{"formula": "monoclinic Ge5Si9", "sg": "C2, No. 5", "case": "+1.6% biaxial strain in the (001) plane, other dimensions held", "xc": "DFT (PBE)", "electron band mass [mₑ]": 0.28}
{"formula": "K3P", "sg": "P63/mmc", "case": "+5.4% shear strain between [1-100] and [0001]", "xc": "DFT (PBE)", "remark": "doubtful: the gap is so narrow that the bands may be inverted", "electron band mass [mₑ]": 0.11}
{"formula": "monoclinic BaNaAgSnSe4", "sg": "C2, No. 5", "case": "at 2 GPa", "xc": "r²SCAN+D3(BJ)", "calculated minimum direct band gap [eV]": 1.518}
{"formula": "monoclinic TeSe5", "sg": "C2, No. 5", "case": "+2.4% biaxial strain in the (001) plane, other dimensions held", "xc": "PBE+D3(BJ)", "average nearest-neighbor distance [Å]": 2.479, "shortest Te–neighbor distance in the first coordination shell [Å]": 2.613, "d_max from Te to its first coordination shell [Å]": 2.631}
{"formula": "orthorhombic ordered NbAs0.5P0.5", "sg": "Imm2, No. 44", "case": "+1.5% uniaxial strain along [001]", "xc": "PET-OMat-S (machine-learned potential)", "average volume per atom [A^3/atom]": 17}
{"formula": "vacancy-ordered double perovskite cesium tin(IV) iodide", "case": "+2% uniaxial strain along [001]", "xc": "DFT-LDA", "E_strain [meV/atom]": 0.468, "uniaxial stress (tension positive) [GPa]": 0.245}
{"formula": "TiTa2NbC4", "sg": "P2/m", "case": "-0.8% uniaxial strain along [010]", "xc": "MACE-MPA-0 (machine-learned potential)", "E_strain [meV/atom]": 1.096, "uniaxial stress (tension positive) [GPa]": -4.008}
{"formula": "tetragonal ordered Sr0.5Ca0.5Zr0.5Ti0.5O3", "sg": "P-42c, No. 112", "case": "-1% uniaxial strain along [001]", "xc": "PET-OMAD-S (machine-learned potential)", "E_strain [meV/atom]": 1.212, "uniaxial stress (tension positive) [GPa]": -3.171}